When the band of the bend of SiH bonded to Si (one mode per cell) at the reacting site after the step Si2H5* → SiH* + SiH4(g) (at two bonded surface atoms (Si-Si2H5 and Si-H)) on Si(110) covered with hydrogen except at the reacting site (lateral cell size 1.3 nm²) is calculated with rev-vdW-DF2 (remark: not checked against measurements; the product may have lower forms), the infrared intensity (per cell, field normal to the surface) is 0.6 km/mol. We ran PBEsol ΔSCF on r2SCAN+rVV10 geometries on a C atom (in a molecule with no bond to the surface; bonded to H, N and C; one of 2 alike) of intact adsorbed pyrrole on (101) face of alpha-cristobalite SiO₂ carrying 4.9 hydroxyls per square nanometre as single silanols (surface coverage 0.61 nm⁻²) (remark: not checked against measurements) and found that its core-level C 1s binding-energy shift (relative to C bonded to H, N and C in gaseous pyrrole) is -0.16 eV. When an O atom (of a hydroxyl; neighbours In at 2.19 Å (which has 6 O), In at 2.19 Å (6 O), In at 2.42 Å (3 O); H at 0.983 Å; 0.98 Å from the defect) at interstitial H (charge -1; as a hydroxyl; nearest metals In at 2.6 Å, In at 2.7 Å, Ga at 2.8 Å, In at 2.8 Å and In at 3.0 Å) in amorphous InGaZnO₄ generated with a cooling rate of 270 K/ps is calculated with r2SCAN (remark: not checked against measurements; a learned potential made the glass; metals trap two of the electrons, and in HSE06 such forms are almost never as stable as charge +1; includes a lasting rearrangement of the glass; without the cell's charged background, about 0.2 eV higher per unit of positive charge; with the core hole its sign may differ), the initial-state O 1s binding-energy shift (relative to its element's mean in the defect-free film) is 1.44 eV and the initial-state O 1s binding-energy shift (relative to the same atom without the defect) is 2.06 eV. We ran B3LYP-D4/C-PCM on the third transition state in the aqueous oxidation of the Si-Ge bond of SiH2(OH)-Ge(SiH3)3 (a cluster model of SiGe) by H2O2 (3 further explicit waters, etchant at 1 mol/L, multistep oxidation; at this point: Ge-O forms, Si-Ge breaks, O-O breaks and 2 H transfers) and found that its Si-Ge distance (bond to the leaving group) is 2.554 Å and its magnitude of the imaginary frequency is 436 cm-1. We ran PBEsol on interstitial N in a W(110)/m-HfO₂(010)/W(110) stack (1.3 Å from the outermost electrode layer at interface 1, areal density 9.4×10¹³ cm⁻²) (remark: one site in one model; not checked against measurements) and found that its formation energy at the electrode's Fermi level (against N2 molecules) is -2.86 eV. We ran r2SCAN+rVV10 on anatase TiO2 with 1 Er for Ti and 1 interstitial H in 8 formula units (lowest arrangement found, stress-free, space group Cm, the ideal anatase cell's axes a ≤ b) (remark: not checked against measurements; functionals disagree on whether it's polar; the cell is polar, so this may be a frozen ferroelectric's response; includes local shifts around the defects) and found that its ionic polarization from formal charges is 5.4 μC/cm². We ran r2SCAN+rVV10 on a surface Si atom (bonded to 4 Ni, and to Ga of the adsorbate; 0.1 Å above the adsorbate-free surface's top heavy atom) beside reacted GaMe3 (split into CH3Ga (on Ni and Si) and 2 × CH3 (on Si)) on clean NiSi(010) slab (Miller indices referred to the Pnma cell with b shortest) (surface coverage 0.89 nm⁻²) (remark: the thin slab distorts; the surface is metastable, as it has a lower form; other products may be lower) and found that its shortest bond length Si-Ni is 2.25 Å, its longest bond length Si-Ni is 2.40 Å and its bond length Si-Ga (to the adsorbate) is 2.50 Å. We ran transition-state theory on r2SCAN+rVV10 on the reaction Ta(NMe2)5 → C10H29N5Ta* + H* (by C-H scission; Ta(NMe2)5 = pentakis(dimethylamido)tantalum) at a full inhibitor layer of bis(dimethylamino)dimethylsilane (bound by SiMe2(NMe2)2 → SiC6H17N2* + ½ H2; 1.9 per nm²) on clean Ru(0001) (at a gas pressure of 10 Pa, in a 1.57 nm² simulation cell) (remark: not checked against measurements; a product has no bond to the surface, and might desorb; an unconfirmed saddle; the inhibitors move aside, over an unknown barrier; with estimated vibrations) and found that its log10 of the reverse rate constant in s⁻¹ (250 °C) is 5.8. We ran RPBE on rescaled rev-vdW-DF2 geometries on substitutional Pt on the Ti site 1.0 Å below the Si-terminated C49-TiSi₂(021) surface (axes a < c < b) (remark: the same calculation in rev-vdW-DF2 missed its lab check on pure metals; the real surface would probably be partly covered by its own adatoms) and found that its substitution energy (Pt taken from solid Pt, Ti returned to solid Ti) is 0.65 eV and its segregation energy (from the like site 4.5 Å deep, negative if this site is favored) is -1.59 eV. We ran r2SCAN+rVV10 on one Zr atom on free-standing monolayer 1H-MoS2 with two neighbouring S vacancies in the upper face (where it lands from below) and found that its Bader charge of Zr is 1.40 e, its Hirshfeld moment of Zr is 1.55 μB, its net spin moment is 2 μB, its shortest Zr-S distance is 2.46 Å and its shortest Zr-Mo distance is 3.16 Å. When an isolated system of one neutral zinc atom and one neutral tungsten atom (lowest electronic state found, relative to the separated-atom limit) is calculated with scalar-relativistic MP2 (remark: not checked against measurements), the interaction energy (0.35 Å apart) is 7798.0 eV, the interaction energy (0.8 Å apart) is 433.4 eV and the interaction energy (0.9 Å apart) is 258.6 eV. When a Cl atom (bonded to Al of the surface) of reacted SiCl4 (split into Cl3Si (on Al and N) and Cl (on Al)) on clean (101̄0) surface of AlN (surface coverage 1.08 nm⁻²) is calculated with PBEsol ΔSCF on r2SCAN+rVV10 geometries (remark: its lab check passed, but had no case like this; other products may be lower), the core-level Cl 2p3/2 binding energy (from the vacuum level of the adsorbate-free surface, calibrated to one measured line) is 203.62 eV. We ran PBEsol on diffusion of the interstitial O along the (211) twin boundary in C11b WSi2 (remark: not checked against measurements) and found that its migration barrier (along [1-20]) is 1.26 eV, its migration barrier (along [21-5]) is 1.26 eV, its migration barrier in the easiest direction minus the bulk's is 0.29 eV and its migration barrier in the easiest direction minus the bulk's, plus the segregation energy is -1.81 eV. When a surface Mo atom (bonded to O and 10 Mo, and to C of the adsorbate; 1.1 Å below the adsorbate-free surface's top heavy atom) beside intact adsorbed HfCp2Me2 on O-covered Mo(110) (0.50 ML, threefold sites, 2×1) (surface coverage 0.89 nm⁻²) is calculated with r2SCAN ΔSCF on r2SCAN+rVV10 geometries (remark: its lab check passed, but had no case like this; at best metastable, as a reacted form is lower), the core-level Mo 3d5/2 binding energy (from the Fermi level, calibrated to one measured line) is 228.13 eV, the core-level Mo 3d5/2 binding-energy shift (relative to the substrate's own line) is 0.23 eV, the initial-state part of the Mo 3d5/2 shift (relative to the substrate's own line) is 0.34 eV and the final-state (screening) part of the Mo 3d5/2 shift (relative to the substrate's own line) is -0.11 eV. When an As monovacancy next to a Ga monovacancy (V_{As}–V_{Ga}) in cubic gallium arsenide (charge -1, spin 1/2, about Cs symmetry, nucleus: Ga with 3 As at 2.47 Å, with the most spin) is calculated with r2SCAN on HSE06 geometries (remark: this charge is never the stable one; the isotropic part lacks core polarization; in a test radical the isotropic part was over 25% off the all-electron value), the isotropic ⁶⁹Ga hyperfine coupling a is 1047 MHz and the axial ⁶⁹Ga hyperfine coupling b (A∥ = a + 2b) is 75.9 MHz. We ran r2SCAN+rVV10 on Y- and F-doped o-ZrO₂ (Pca2₁), Y on 12.5% of cation sites and F on 6.25% of anion sites (zero stress, single Zr₂₈Y₄O₆₀F₄ SQS, single domain, axis 1 ∥ long axis, axis 3 ∥ P (fluorite reference)) (remark: not checked against measurements) and found that its piezoelectric constant d33 is -2.4 pm/V, its piezoelectric constant d31 is -1.8 pm/V, its piezoelectric constant d32 is -2.5 pm/V, its piezoelectric constant d15 is -2.1 pm/V, its piezoelectric constant d24 is 8.3 pm/V and its piezoelectric constant d33,f of a clamped film (along c) is -3.85 pm/V. When an O atom (neighbours Ga at 1.86 Å (which has 4 O), Ga at 1.88 Å (5 O), Ga at 2.00 Å (6 O); H at 2.19 Å; 2.19 Å from the defect) at an O vacancy holding two H (charge 0; as two H on metals; the missing O was bonded to 4 Ga; nearest metals Ga at 1.8 Å, Ga at 2.1 Å, Ga at 2.2 Å, Ga at 2.3 Å and Ga at 3.2 Å) in amorphous Ga₂O₃ (a-Ga₂O₃) is calculated with r2SCAN (remark: not checked against measurements; a learned potential made the glass; with the core hole its sign may differ), the initial-state O 1s binding-energy shift (relative to its element's mean in the defect-free film) is -0.02 eV and the initial-state O 1s binding-energy shift (relative to the same atom without the defect) is 0.73 eV. When Sc_Ga–V_N complex at the 180° (213̄0) domain wall in wurtzite GaN (array of kinks spaced 2.5 cells apart on an IDB*, wall moves as the kinks move, defect of charge +1 with its members at (0.333, 0.667, 0) and (-0.333, 0.333, 0) of the non-polar parent cell, wall area 87 Å²/defect) is calculated with LDA on r2SCAN+rVV10 geometries (remark: not checked against measurements; uncorrected for its images' field, which can attract the wall), the highest overall climb for the wall to pass the defect (easier direction) is 1.632 eV and the highest overall climb for the wall to pass the defect (harder direction) is 1.632 eV. When the aqueous cleavage of the Si-H bond of SiH(GeH3)F-H (a cluster model of SiGe) by F⁻ (3 further explicit waters, etchant at 1 mol/L, associative path) is calculated with ωB97M-V/C-PCM//B3LYP-D4 (remark: this method missed its lab check; no saddle was found, so a constrained structure stands in for it; in ωB97M-V/SMD it lies below a neighboring minimum, so is no barrier from that side), the Gibbs energy of the first transition state relative to the separated reactants (Si-F forms, 25 °C) is 38.0 kJ/mol. We ran LAK on r2SCAN geometries on an O atom (bonded to 2 Ga and 1 Zn; 3.56 Å from the defect) at an O vacancy holding one H (charge -1; as H on metal; the missing O was bonded to 3 Ga; nearest metals Ga at 1.3 Å, Ga at 2.0 Å, Ga at 2.4 Å, Ga at 3.0 Å and Ga at 3.5 Å) in amorphous GaZnO_x (Ga/Zn = 5/1) (remark: such values missed their lab check; a learned potential made the glass; metals trap two of the electrons, and in HSE06 such forms are almost never as stable as charge +1) and found that its quadrupole coupling C_Q of ¹⁷O is 3.53 MHz. When Ru incorporated on the Al sublattice (Ru_{Al}) in alpha-alumina (spin-polarized, total moment 3 μB at charge state +2 and 2 μB at charge state +1) is calculated with HSE06, the mass-weighted displacement ΔQ between the charge states (+2/+1) is 0.93 amu^½ Å and the largest displacement of an atom between the charge states (+2/+1) is 0.08 Å. We ran r2SCAN on Au on Hf's site in monoclinic HfO2 [P21/c] (net spin 1 μB at charge -2 and 0 μB at charge -3) (remark: it has rearranged away from the named sites; one vibration describes it poorly; such values missed their lab check) and found that its Huang Rhys factor (charge -2, from the geometry of charge -3) is 89, its effective phonon energy (charge -2, along the -2/-3 configuration coordinate) is 19 meV, its Huang Rhys factor (charge -3, from the geometry of charge -2) is 75 and its effective phonon energy (charge -3, along the -2/-3 configuration coordinate) is 18 meV. We ran LDA on rutile TiO₂ with 1 Ti replaced by Mg and 1 oxygen vacancy in a supercell of 8 formula units (most stable configuration found, (101)-oriented film coherently strained on IrO₂, P1 symmetry, axes of the ideal rutile cell, monodomain, 0 K, fixed strain) (remark: the same calculation in r2SCAN+rVV10 missed its lab check; for one orientation of the dopants; the cell is polar, so this may be a frozen ferroelectric's response; r2SCAN+rVV10 missed a lab check of how strain shifts anatase's soft mode; undoped rutile TiO2 comes out much too soft) and found that its polarization induced by 1 MV/cm (normal to the film, in the softer sense) is 6.26 μC/cm² and its energy density stored at 1 MV/cm (normal to the film, in the softer sense) is 3.12 J/cm³. When the reaction H* + H* → H2(g) (recombinative desorption) at the two atoms of one dimer (Si-H and Si-H) on Si(001)-(2×1), otherwise clean, 1 subsurface Ga atom under the site (2.36 nm² slab cell) is calculated with RPBE//r2SCAN+rVV10 (remark: r2SCAN+rVV10 missed its lab check on barriers), the activation barrier is 2.36 eV and the reverse barrier (from the adsorbed products) is 0.71 eV. We ran rev-vdW-DF2 on I2 adsorbed on Si-terminated MnP-type RhSi(011) (axes b < a < c) (remark: some starts fell apart, so it may be short-lived) and found that its shortest bond from adsorbate I to surface Si is 2.58 Å, its shortest bond from adsorbate I to surface Rh is 3.01 Å and its I-I bond length within the adsorbate is 3.00 Å. When an unsupported 4-cation-layer (111) slab cleaved from ferroelectric o-ZrO₂ (Pca21) (polar axis along c, clean surfaces) is calculated with r2SCAN+rVV10 (remark: the same calculation in HSE06 missed its lab check; the k-mesh can miss a band edge), the ionisation energy (from the bulk band edge, polarization's positive face) is 6.89 eV and the ionisation energy (from the bulk band edge, polarization's negative face) is 7.96 eV. When H atom transfer from adsorbed CNH to the Si-terminated NiSi₂(111) surface, leaving CN* is calculated with optB88-vdW//rev-vdW-DF2 (remark: not checked against measurements), the reaction energy (each species adsorbed separately) is -0.42 eV. When RhCl(CO)₂* → RhCl(CO)* + CO* on Rh(111) is calculated with optB88-vdW//rev-vdW-DF2 (remark: the same calculation in rev-vdW-DF2 missed its lab check), the activation barrier from the adsorbed reactant is 0.27 eV and the energy of the transition state relative to the gas-phase reactant is -3.26 eV. When antipolar Pbca-ZrO₂ with 3.12% of the host cations replaced by calcium and 1.56% of the oxygen sites left vacant to compensate (cell and ions relaxed to zero stress, single Zr₃₁CaO₆₃ SQS cell) is calculated with r2SCAN (remark: not checked against measurements), the shortest edge of the pseudocubic cell is 5.050 Å, the middle edge of the pseudocubic cell is 5.120 Å and the longest edge of the pseudocubic cell is 5.274 Å. We ran scalar-relativistic Hartree-Fock on an isolated system of one neutral silicon atom and one neutral palladium atom (lowest electronic state found, relative to the separated-atom limit) (remark: not checked against measurements) and found that its interaction energy (0.2 Å apart) is 11502.9 eV, its interaction energy (0.25 Å apart) is 7056.4 eV, its interaction energy (0.3 Å apart) is 4654.6 eV, its interaction energy (0.35 Å apart) is 3248.1 eV, its interaction energy (0.4 Å apart) is 2301.8 eV and its interaction energy (0.45 Å apart) is 1646.0 eV. When a short-circuited metal-insulator-metal stack (metal: Ir(110), insulator: wurtzite Al₀.₆₇Sc₀.₃₃N(0001)) (8 cation layers thick, ordered alloy with zigzag minority-cation chains, fcc Ir strained to match the film, abrupt interfaces, single domain, layers numbered from the interface the polarization points away from) is calculated with r2SCAN+rVV10 (remark: not checked against measurements), the out-of-plane polar cation-anion offset in cation plane 7 is 0.47 Å and the out-of-plane polar cation-anion offset in cation plane 8 is 0.52 Å. We ran PBEsol on HSE06 geometries on Ti incorporated on the Si sublattice next to a Si monovacancy (Ti_{Si}–V_{Si}) in 4H-silicon carbide (4H polytype, charge -3, spin 1/2, on the hexagonal site of Si and the quasi-cubic site of Si, about C1 symmetry, nucleus: C with 4 Si at 1.88 to 1.91 Å, 2.91 Å from the atom with the most spin) and found that its isotropic ¹³C hyperfine coupling a is 10.7 MHz, its axial ¹³C hyperfine coupling b (A∥ = a + 2b) is 5.67 MHz and its net spin on the atom (in its Voronoi cell) is 0.050 electrons.